{"compound": "monoclinic BiMgO3", "space_group": "P2_1/c, monoclinic", "system": "positive charge carriers (holes)", "method": "HSE06 with spin–orbit coupling", "thermoelectric power (TEP) at 300 K with doping of 1e+18 per cubic centimetre [uV/K]": 662, "thermoelectric power (TEP) at 300 K with doping of 1e+19 per cubic centimetre [uV/K]": 464, "thermoelectric power (TEP) at 300 K with doping of 1e+20 per cubic centimetre [uV/K]": 266, "thermoelectric power (TEP) at 300 K with doping of 1e+21 per cubic centimetre [uV/K]": 87}
{"compound": "orthorhombic BaSr2ZrO5", "space_group": "Immm, orthorhombic", "system": "n-type carriers", "method": "r²SCAN with spin–orbit coupling", "thermoelectric power (TEP) at 300 K with doping of 1e+18 per cubic centimetre [uV/K]": -530, "thermoelectric power (TEP) at 300 K with doping of 1e+19 per cubic centimetre [uV/K]": -334, "thermoelectric power (TEP) at 300 K with doping of 1e+20 per cubic centimetre [uV/K]": -157, "thermoelectric power (TEP) at 300 K with doping of 1e+21 per cubic centimetre [uV/K]": -47}
{"compound": "tetragonal YBi(AsO4)2", "space_group": "I-4m2, tetragonal", "system": "n-type carriers", "method": "HSE06 with spin–orbit coupling", "thermoelectric power (TEP) at 300 K with doping of 1e+18 per cubic centimetre [uV/K]": -527, "thermoelectric power (TEP) at 300 K with doping of 1e+19 per cubic centimetre [uV/K]": -332, "thermoelectric power (TEP) at 300 K with doping of 1e+20 per cubic centimetre [uV/K]": -154, "thermoelectric power (TEP) at 300 K with doping of 1e+21 per cubic centimetre [uV/K]": -38}
{"compound": "hexagonal titanium monosulphide", "space_group": "P-6m2, hexagonal", "system": "positive charge carriers (holes)", "method": "r²SCAN with spin–orbit coupling", "remark": "The undoped crystal's own electrons and holes change the coefficient by 10 μV/K or more up to 10²⁰ per cm³ at 300 K, up to 10²¹ at 600 K and up to 10²¹ at 900 K, and the second set's often at heavier doping and lower temperature too. Those values hang on the overlap, and on giving electrons and holes the same relaxation time. r2SCAN can close a real gap. HSE06 gives these bands no gap", "thermoelectric power (TEP) at 300 K with doping of 1e+18 per cubic centimetre [uV/K]": 12, "thermoelectric power (TEP) at 300 K with doping of 1e+19 per cubic centimetre [uV/K]": 12, "thermoelectric power (TEP) at 300 K with doping of 1e+20 per cubic centimetre [uV/K]": 14, "thermoelectric power (TEP) at 300 K with doping of 1e+21 per cubic centimetre [uV/K]": 32}
{"compound": "monoclinic BaSr3Zr4O12", "space_group": "Pm, monoclinic", "system": "n-type carriers", "method": "r²SCAN with spin–orbit coupling", "thermoelectric power (TEP) at 300 K with doping of 1e+18 per cubic centimetre [uV/K]": -498, "thermoelectric power (TEP) at 300 K with doping of 1e+19 per cubic centimetre [uV/K]": -305, "thermoelectric power (TEP) at 300 K with doping of 1e+20 per cubic centimetre [uV/K]": -151, "thermoelectric power (TEP) at 300 K with doping of 1e+21 per cubic centimetre [uV/K]": -62}
{"compound": "hexagonal LuGaO3", "space_group": "P6_3cm, hexagonal", "system": "positive charge carriers (holes)", "method": "r²SCAN with spin–orbit coupling", "remark": "The holes are so heavy that they may hop rather than move in bands, which the calculation assumes", "thermoelectric power (TEP) at 300 K with doping of 1e+18 per cubic centimetre [uV/K]": 725, "thermoelectric power (TEP) at 300 K with doping of 1e+19 per cubic centimetre [uV/K]": 527, "thermoelectric power (TEP) at 300 K with doping of 1e+20 per cubic centimetre [uV/K]": 330, "thermoelectric power (TEP) at 300 K with doping of 1e+21 per cubic centimetre [uV/K]": 143}
{"compound": "monoclinic LaSnF7", "space_group": "P2_1/c, monoclinic", "system": "positive charge carriers (holes)", "method": "HSE06 with spin–orbit coupling", "remark": "The holes are so heavy that they may hop rather than move in bands, which the calculation assumes", "thermoelectric power (TEP) at 300 K with doping of 1e+18 per cubic centimetre [uV/K]": 750, "thermoelectric power (TEP) at 300 K with doping of 1e+19 per cubic centimetre [uV/K]": 551, "thermoelectric power (TEP) at 300 K with doping of 1e+20 per cubic centimetre [uV/K]": 352, "thermoelectric power (TEP) at 300 K with doping of 1e+21 per cubic centimetre [uV/K]": 142}
{"compound": "α-antimony dioxide", "system": "n-type carriers", "method": "HSE06 with spin–orbit coupling", "thermoelectric power (TEP) at 300 K with doping of 1e+18 per cubic centimetre [uV/K]": -523, "thermoelectric power (TEP) at 300 K with doping of 1e+19 per cubic centimetre [uV/K]": -326, "thermoelectric power (TEP) at 300 K with doping of 1e+20 per cubic centimetre [uV/K]": -143, "thermoelectric power (TEP) at 300 K with doping of 1e+21 per cubic centimetre [uV/K]": -31}
{"compound": "cubic RbMgBO3", "space_group": "P2_13, cubic", "system": "positive charge carriers (holes)", "method": "r²SCAN with spin–orbit coupling", "remark": "The holes are so heavy that they may hop rather than move in bands, which the calculation assumes", "thermoelectric power (TEP) at 300 K with doping of 1e+18 per cubic centimetre [uV/K]": 793, "thermoelectric power (TEP) at 300 K with doping of 1e+19 per cubic centimetre [uV/K]": 595, "thermoelectric power (TEP) at 300 K with doping of 1e+20 per cubic centimetre [uV/K]": 396, "thermoelectric power (TEP) at 300 K with doping of 1e+21 per cubic centimetre [uV/K]": 192}
{"compound": "orthorhombic CaLaGaO4", "space_group": "Pnma, orthorhombic", "system": "n-type carriers", "method": "r²SCAN with spin–orbit coupling", "thermoelectric power (TEP) at 300 K with doping of 1e+18 per cubic centimetre [uV/K]": -401, "thermoelectric power (TEP) at 300 K with doping of 1e+19 per cubic centimetre [uV/K]": -210, "thermoelectric power (TEP) at 300 K with doping of 1e+20 per cubic centimetre [uV/K]": -66}
{"compound": "LiBeBO3", "space_group": "P-1", "system": "electrons", "method": "r²SCAN with spin–orbit coupling", "thermoelectric power (TEP) at 300 K with doping of 1e+18 per cubic centimetre [uV/K]": -440, "thermoelectric power (TEP) at 300 K with doping of 1e+19 per cubic centimetre [uV/K]": -247, "thermoelectric power (TEP) at 300 K with doping of 1e+20 per cubic centimetre [uV/K]": -89, "thermoelectric power (TEP) at 300 K with doping of 1e+21 per cubic centimetre [uV/K]": -36}
{"compound": "B2 lead monosulfide", "system": "positive charge carriers (holes)", "method": "r²SCAN with spin–orbit coupling", "remark": "The undoped crystal's own electrons and holes change the coefficient by 10 μV/K or more up to 10²¹ per cm³ at 300 K, up to 10²¹ at 600 K and up to 10²¹ at 900 K, and the second set's often at heavier doping and lower temperature too. Those values hang on the overlap, and on giving electrons and holes the same relaxation time. r2SCAN can close a real gap. HSE06 gives these bands no gap", "thermoelectric power (TEP) at 300 K with doping of 1e+18 per cubic centimetre [uV/K]": 45, "thermoelectric power (TEP) at 300 K with doping of 1e+19 per cubic centimetre [uV/K]": 45, "thermoelectric power (TEP) at 300 K with doping of 1e+20 per cubic centimetre [uV/K]": 45, "thermoelectric power (TEP) at 300 K with doping of 1e+21 per cubic centimetre [uV/K]": 43}
{"compound": "tetragonal Ba4Sn3O10", "space_group": "I4/mmm, tetragonal", "system": "n-type carriers", "method": "HSE06 with spin–orbit coupling", "thermoelectric power (TEP) at 300 K with doping of 1e+18 per cubic centimetre [uV/K]": -365, "thermoelectric power (TEP) at 300 K with doping of 1e+19 per cubic centimetre [uV/K]": -180, "thermoelectric power (TEP) at 300 K with doping of 1e+20 per cubic centimetre [uV/K]": -52}
{"compound": "half-Heusler LiInSn", "space_group": "F-43m, cubic", "system": "n-type carriers", "method": "r²SCAN with spin–orbit coupling", "remark": "The undoped crystal's own electrons and holes change the coefficient by 10 μV/K or more up to 10²⁰ per cm³ at 300 K, up to 10²⁰ at 600 K and up to 10²⁰ at 900 K, and the second set's often at heavier doping and lower temperature too. Those values hang on the overlap, and on giving electrons and holes the same relaxation time. r2SCAN can close a real gap. HSE06 gives these bands no gap", "thermoelectric power (TEP) at 300 K with doping of 1e+18 per cubic centimetre [uV/K]": -20, "thermoelectric power (TEP) at 300 K with doping of 1e+19 per cubic centimetre [uV/K]": -21, "thermoelectric power (TEP) at 300 K with doping of 1e+20 per cubic centimetre [uV/K]": -29, "thermoelectric power (TEP) at 300 K with doping of 1e+21 per cubic centimetre [uV/K]": -32}
{"compound": "tetragonal NaAlSi", "space_group": "P4/nmm, tetragonal", "system": "n-type carriers", "method": "HSE06 with spin–orbit coupling", "thermoelectric power (TEP) at 300 K with doping of 1e+18 per cubic centimetre [uV/K]": 35, "thermoelectric power (TEP) at 300 K with doping of 1e+19 per cubic centimetre [uV/K]": 34, "thermoelectric power (TEP) at 300 K with doping of 1e+20 per cubic centimetre [uV/K]": 27, "thermoelectric power (TEP) at 300 K with doping of 1e+21 per cubic centimetre [uV/K]": -20}
{"compound": "triclinic Cu2InAlSeS3", "space_group": "P1, triclinic", "system": "positive charge carriers (holes)", "method": "r²SCAN with spin–orbit coupling", "remark": "The undoped crystal's own electrons and holes change the coefficient by 10 μV/K or more up to 10¹⁸ per cm³ at 900 K, and the second set's often at heavier doping and lower temperature too. Those values hang on the gap, and on giving electrons and holes the same relaxation time. r2SCAN usually makes a gap too narrow. HSE06 gives these bands a gap of 1.87 eV", "thermoelectric power (TEP) at 300 K with doping of 1e+18 per cubic centimetre [uV/K]": 575, "thermoelectric power (TEP) at 300 K with doping of 1e+19 per cubic centimetre [uV/K]": 379, "thermoelectric power (TEP) at 300 K with doping of 1e+20 per cubic centimetre [uV/K]": 203, "thermoelectric power (TEP) at 300 K with doping of 1e+21 per cubic centimetre [uV/K]": 98}